Computed values

Task: estimate the r2SCAN result for an O atom (bonded to 2 In and 2 Zn; 3.50 Å from the defect) at an O vacancy (charge +2; the missing O was bonded to 1 Ga and 3 Zn; nearest metals Zn at 1.7 Å, Zn at 2.4 Å, Ga at 2.4 Å, Zn at 3.0 Å and Ga at 3.3 Å) in amorphous 1:1:2 indium-gallium-zinc oxide (remark: not checked against measurements; a learned potential made the glass; includes a lasting rearrangement of the glass; without the cell's charged background, about 0.2 eV higher per unit of positive charge; with the core hole its sign may differ).
Answer: O 1s BE shift (initial state only) vs. mean O BE of the defect-free film 0.06 eV and defect-induced initial-state shift in the O 1s binding energy of the same atom 0.10 eV

Q: What does r2SCAN give for an O atom (bonded to 1 In, 1 Ga and 2 Zn; 2.24 Å from the defect) at interstitial H (charge -1; as H on metal; nearest metals Zn at 1.6 Å, In at 1.9 Å, Zn at 2.4 Å, Zn at 2.5 Å and Ga at 2.9 Å) in amorphous 2:1:3 indium-gallium-zinc oxide (remark: not checked against measurements; a learned potential made the glass; usually not the lowest form at this charge; without the cell's charged background, about 0.2 eV higher per unit of positive charge; with the core hole its sign may differ)?
A: The O 1s BE shift (initial state only) vs. mean O BE of the defect-free film is 0.16 eV and the defect-induced initial-state shift in the O 1s binding energy of the same atom is 0.08 eV.

Task: estimate the r2SCAN result for an O atom (bonded to 1 In and 2 Ga; to 1 In and 3 Ga without the defect; 3.33 Å from the defect) at an O vacancy holding one H (charge +1; as H on metal; the missing O was bonded to 1 In and 2 Ga; nearest metals Ga at 1.8 Å, Ga at 1.9 Å, In at 2.1 Å, Ga at 3.0 Å and Ga at 3.3 Å) in non-crystalline In-Ga oxide of metal composition In:Ga = 1:2 (remark: not checked against measurements; a learned potential made the glass; without the cell's charged background, about 0.2 eV higher per unit of positive charge; with the core hole its sign may differ).
Answer: O 1s BE shift (initial state only) vs. mean O BE of the defect-free film -0.38 eV and defect-induced initial-state shift in the O 1s binding energy of the same atom -0.28 eV

Q: What does r2SCAN give for an O atom (bonded to 3 Ga; 3.14 Å from the defect) at an O vacancy holding two H (charge +2; as one H on metal and a hydroxyl; the missing O was bonded to 3 Ga; nearest metals Ga at 1.8 Å, Ga at 1.8 Å, Ga at 2.3 Å, Ga at 2.9 Å and Ga at 3.3 Å) in am-Ga2O3 (remark: not checked against measurements; a learned potential made the glass; without the cell's charged background, about 0.2 eV higher per unit of positive charge; with the core hole its sign may differ)?
A: The O 1s BE shift (initial state only) vs. mean O BE of the defect-free film is 0.19 eV and the defect-induced initial-state shift in the O 1s binding energy of the same atom is 0.29 eV.

Q: What does r2SCAN give for an O atom (bonded to 2 In and 2 Zn; 2.92 Å from the defect) at an O vacancy holding one H (charge +1; as H on metal; the missing O was bonded to 3 In and 1 Zn; nearest metals Zn at 2.0 Å, In at 2.3 Å, In at 2.4 Å, In at 2.8 Å and In at 2.8 Å) in amorphous 5:1:6 indium-gallium-zinc oxide (remark: not checked against measurements; a learned potential made the glass; without the cell's charged background, about 0.2 eV higher per unit of positive charge; with the core hole its sign may differ)?
A: The O 1s BE shift (initial state only) vs. mean O BE of the defect-free film is 0.09 eV and the defect-induced initial-state shift in the O 1s binding energy of the same atom is -0.04 eV.

Task: estimate the r2SCAN result for an O atom (bonded to 1 Ga and 3 Zn; 3.23 Å from the defect) at interstitial H (charge +1; as a hydroxyl; nearest metals Zn at 2.4 Å, Ga at 2.5 Å, Zn at 2.6 Å, Zn at 2.6 Å and Zn at 2.8 Å) in non-crystalline Ga-Zn oxide of metal composition Ga:Zn = 1:5 (remark: not checked against measurements; a learned potential made the glass; includes a lasting rearrangement of the glass; without the cell's charged background, about 0.2 eV higher per unit of positive charge; with the core hole its sign may differ).
Answer: O 1s BE shift (initial state only) vs. mean O BE of the defect-free film -0.21 eV and defect-induced initial-state shift in the O 1s binding energy of the same atom -0.08 eV

Task: estimate the r2SCAN result for an O atom (bonded to 1 Ga and 2 Zn; 2.67 Å from the defect) at an O vacancy (charge +2; the missing O was bonded to 4 Zn; nearest metals Zn at 2.3 Å, Zn at 2.4 Å, Zn at 2.4 Å, Zn at 3.3 Å and Zn at 3.4 Å) in am-InGaZnO4 (remark: not checked against measurements; a learned potential made the glass; without the cell's charged background, about 0.2 eV higher per unit of positive charge; with the core hole its sign may differ).
Answer: O 1s BE shift (initial state only) vs. mean O BE of the defect-free film 0.12 eV and defect-induced initial-state shift in the O 1s binding energy of the same atom 0.15 eV

Q: What does r2SCAN give for an O atom (bonded to 2 Ga and 2 Zn; to 2 Ga and 1 Zn without the defect; 2.74 Å from the defect) at interstitial H (charge -1; as a hydroxyl; nearest metals Ga at 2.3 Å, Zn at 2.4 Å, Ga at 2.6 Å, Ga at 3.1 Å and Zn at 3.2 Å) in non-crystalline Ga-Zn oxide of metal composition Ga:Zn = 5:1 (remark: not checked against measurements; a learned potential made the glass; metals trap two of the electrons; without the cell's charged background, about 0.2 eV higher per unit of positive charge; with the core hole its sign may differ)?
A: The O 1s BE shift (initial state only) vs. mean O BE of the defect-free film is 0.00 eV and the defect-induced initial-state shift in the O 1s binding energy of the same atom is 0.16 eV.

Q: What does r2SCAN give for an O atom (bonded to 3 Ga; 3.09 Å from the defect) at interstitial H (charge +1; as a hydroxyl; nearest metals Ga at 2.3 Å, Zn at 2.5 Å, Zn at 2.5 Å, Ga at 2.9 Å and Ga at 3.1 Å) in non-crystalline Ga-Zn oxide of metal composition Ga:Zn = 2:1 (remark: not checked against measurements; a learned potential made the glass; without the cell's charged background, about 0.2 eV higher per unit of positive charge; with the core hole its sign may differ)?
A: The O 1s BE shift (initial state only) vs. mean O BE of the defect-free film is 0.65 eV and the defect-induced initial-state shift in the O 1s binding energy of the same atom is 0.06 eV.

Q: What does r2SCAN give for an O atom (bonded to 3 In and 1 Zn; 3.76 Å from the defect) at interstitial H (charge +1; as a hydroxyl; nearest metals Zn at 2.3 Å, Zn at 2.4 Å, In at 2.5 Å, Zn at 2.5 Å and Zn at 2.6 Å) in non-crystalline In-Zn oxide of metal composition In:Zn = 1:2 (remark: not checked against measurements; a learned potential made the glass; without the cell's charged background, about 0.2 eV higher per unit of positive charge; with the core hole its sign may differ)?
A: The O 1s BE shift (initial state only) vs. mean O BE of the defect-free film is 0.00 eV and the defect-induced initial-state shift in the O 1s binding energy of the same atom is 0.01 eV.

Task: estimate the r2SCAN result for an O atom (neighbours Zn at 1.95 Å (which has 4 O), Zn at 1.99 Å (4 O), Zn at 2.01 Å (4 O), Zn at 2.11 Å (4 O)) in amorphous 1:3:6 indium-gallium-zinc oxide (quenched sample no. 6, free of defects) (remark: not checked against measurements; a learned potential made the glass).
Answer: O 1s BE shift (initial state only) vs. mean O BE of the defect-free film 0.14 eV

Task: estimate the r2SCAN result for an O atom (neighbours Ga at 1.86 Å (which has 4 O), Ga at 1.91 Å (4 O), Ga at 2.03 Å (4 O); 1.69 Å from the defect) at an O vacancy (charge +2; the missing O was bonded to 3 Ga; nearest metals Ga at 2.2 Å, Ga at 2.3 Å, Ga at 2.3 Å, Ga at 3.4 Å and In at 3.4 Å) in amorphous In-Ga oxide (In:Ga = 1:5) (remark: not checked against measurements; a learned potential made the glass; without the cell's charged background, about 0.2 eV higher per unit of positive charge; with the core hole its sign may differ).
Answer: O 1s BE shift (initial state only) vs. mean O BE of the defect-free film 0.95 eV and defect-induced initial-state shift in the O 1s binding energy of the same atom 0.94 eV

Task: estimate the r2SCAN result for an O atom (bonded to 2 In and 1 Ga; 2.74 Å from the defect) at an O vacancy (charge +2; the missing O was bonded to 1 In and 2 Ga; nearest metals Ga at 1.8 Å, Ga at 2.3 Å, In at 2.5 Å, In at 3.1 Å and In at 3.4 Å) in non-crystalline In-Ga oxide of metal composition In:Ga = 1:1 (remark: not checked against measurements; a learned potential made the glass; without the cell's charged background, about 0.2 eV higher per unit of positive charge; with the core hole its sign may differ).
Answer: O 1s BE shift (initial state only) vs. mean O BE of the defect-free film -0.12 eV and defect-induced initial-state shift in the O 1s binding energy of the same atom 0.17 eV

Task: estimate the r2SCAN result for an O atom (bonded to 1 In, 1 Ga and 1 Zn; 3.86 Å from the defect) at interstitial H (charge -1; as H on metal; nearest metals Ga at 1.6 Å, Ga at 2.7 Å, Zn at 2.7 Å, Zn at 3.0 Å and Zn at 3.3 Å) in amorphous 1:2:1 indium-gallium-zinc oxide (remark: not checked against measurements; a learned potential made the glass; usually not the lowest form at this charge; without the cell's charged background, about 0.2 eV higher per unit of positive charge; with the core hole its sign may differ).
Answer: O 1s BE shift (initial state only) vs. mean O BE of the defect-free film -0.05 eV and defect-induced initial-state shift in the O 1s binding energy of the same atom -0.12 eV

Q: What does r2SCAN give for an O atom (bonded to 2 In and 2 Zn; 3.47 Å from the defect) at an O vacancy (charge 0; the missing O was bonded to 1 In, 1 Ga and 2 Zn; nearest metals In at 1.5 Å, Zn at 1.8 Å, Ga at 2.0 Å, Zn at 2.5 Å and Ga at 3.6 Å) in amorphous In-Ga-Zn oxide (In:Ga:Zn = 1:3:2) (remark: not checked against measurements; a learned potential made the glass; with the core hole its sign may differ)?
A: The O 1s BE shift (initial state only) vs. mean O BE of the defect-free film is 0.11 eV and the defect-induced initial-state shift in the O 1s binding energy of the same atom is -0.03 eV.

Q: What does r2SCAN give for an O atom (bonded to 1 In and 2 Ga; 3.52 Å from the defect) at an O vacancy holding one H (charge +1; as H on metal; the missing O was bonded to 1 In and 2 Ga; nearest metals Ga at 2.0 Å, In at 2.1 Å, Ga at 2.2 Å, Ga at 3.1 Å and In at 3.6 Å) in amorphous In-Ga-Zn oxide (In:Ga:Zn = 1:4:1) (remark: not checked against measurements; a learned potential made the glass; without the cell's charged background, about 0.2 eV higher per unit of positive charge; with the core hole its sign may differ)?
A: The O 1s BE shift (initial state only) vs. mean O BE of the defect-free film is -0.13 eV and the defect-induced initial-state shift in the O 1s binding energy of the same atom is -0.23 eV.